Calculated properties

SiBCN (amorphous, 8 at% H, model formula Si$_{28}$B$_{24}$N$_{54}$C$_{8}$H$_{10}$), one Ne atom, at one cell's bottleneck, in a ring of 3 Si, 4 B, 1 C and 6 N atoms, centred 1.41 Å from the nearest atom of the undisturbed glass, closest contact Ne to H 1.88 Å, at the transition state; r2SCAN+rVV10 (remark: the glass is a bond-switching model); Bader charge of Ne -0.05 e; largest displacement of an atom of the glass 0.50 Å; strain energy of the glass 0.23 eV
CpH adsorbed on Al-terminated Al3Ti(110); rev-vdW-DF2 (remark: this method missed its lab check on binding energies); harmonic free energy of adsorption at 10 Pa (200 °C) 0.46 eV; harmonic free energy of adsorption at 10 Pa (300 °C) 0.72 eV; harmonic free energy of adsorption at 10 Pa (400 °C) 0.98 eV